At the r²SCAN level, a nearest-neighbor Al_Si–N_O pair in zircon-type ZrSiO4 (lowest formation energy configuration for each q) (remark: the supercell may bias an open shell's anisotropy; not checked against measurements) shows a lowest principal value of the elastic dipole (positive if it expands the crystal) (charge +3, Fermi level at the valence band top) of 0.8 eV, a middle principal value of the elastic dipole (positive if it expands the crystal) (charge +3, Fermi level at the valence band top) of 10.5 eV and a highest principal value of the elastic dipole (positive if it expands the crystal) (charge +3, Fermi level at the valence band top) of 20.0 eV. According to HSE, C on O's site next to Ga on In's site in bixbyite In2O3 (Ia-3) (in its lowest form at each charge) (remark: not checked against measurements) has a lowest principal value of the elastic dipole (positive if it expands the crystal) (charge +4, Fermi level at the valence band top) of 12.9 eV, a middle principal value of the elastic dipole (positive if it expands the crystal) (charge +4, Fermi level at the valence band top) of 16.7 eV and a highest principal value of the elastic dipole (positive if it expands the crystal) (charge +4, Fermi level at the valence band top) of 26.6 eV. At the HSE level, a nearest-neighbor N_O–Ga_i pair in β-gallia (No. 12) (lowest formation energy configuration for each q) (remark: not checked against measurements) shows a lowest principal value of the elastic dipole (positive if it expands the crystal) (charge 0) of 22.1 eV, a middle principal value of the elastic dipole (positive if it expands the crystal) (charge 0) of 23.3 eV and a highest principal value of the elastic dipole (positive if it expands the crystal) (charge 0) of 30.0 eV. At the r²SCAN level, a nearest-neighbor B_Si–C_Si pair in 3C-carborundum (No. 216) (lowest formation energy configuration for each q) (remark: the pair may not be bound; not checked against measurements) shows a lowest principal value of the elastic dipole (positive if it expands the crystal) (charge -1, Fermi level at the valence band top) of -22.5 eV, a middle principal value of the elastic dipole (positive if it expands the crystal) (charge -1, Fermi level at the valence band top) of -22.1 eV and a highest principal value of the elastic dipole (positive if it expands the crystal) (charge -1, Fermi level at the valence band top) of -21.9 eV. At the r²SCAN level, a nearest-neighbor N_Ge–S_Ge pair in Ge (germanium) (lowest formation energy configuration for each q) shows a lowest principal value of the elastic dipole (positive if it expands the crystal) (charge +1, Fermi level at the valence band top) of -15.4 eV, a middle principal value of the elastic dipole (positive if it expands the crystal) (charge +1, Fermi level at the valence band top) of -15.4 eV and a highest principal value of the elastic dipole (positive if it expands the crystal) (charge +1, Fermi level at the valence band top) of 6.8 eV. According to DD-r2SCAN, a nearest-neighbor Sc_Mg–V_Mg pair in MgO (magnesia) (lowest formation energy configuration for each q) (remark: not checked against measurements) has a lowest principal value of the elastic dipole (positive if it expands the crystal) (charge -1, Fermi level at the valence band top) of 5.5 eV, a middle principal value of the elastic dipole (positive if it expands the crystal) (charge -1, Fermi level at the valence band top) of 6.7 eV and a highest principal value of the elastic dipole (positive if it expands the crystal) (charge -1, Fermi level at the valence band top) of 7.2 eV. According to r²SCAN, a nearest-neighbor La_Zr–Sc_Hf pair in ordered Hf0.5Zr0.5O2 (No. 7) (alloy with ordered site occupancies, energetically preferred defect structure taken separately for each charge) (remark: not checked against measurements) has a lowest principal value of the elastic dipole (positive if it expands the crystal) (charge 0) of 12.9 eV, a middle principal value of the elastic dipole (positive if it expands the crystal) (charge 0) of 16.6 eV and a highest principal value of the elastic dipole (positive if it expands the crystal) (charge 0) of 22.6 eV. According to r²SCAN, a nearest-neighbor C_Si–Li_i pair in alpha-quartz silicon dioxide (No. 154) (lowest formation energy configuration for each q) (remark: not checked against measurements) has a lowest principal value of the elastic dipole (positive if it expands the crystal) (charge -1, Fermi level at the valence band top) of -4.7 eV, a middle principal value of the elastic dipole (positive if it expands the crystal) (charge -1, Fermi level at the valence band top) of 7.3 eV and a highest principal value of the elastic dipole (positive if it expands the crystal) (charge -1, Fermi level at the valence band top) of 12.3 eV.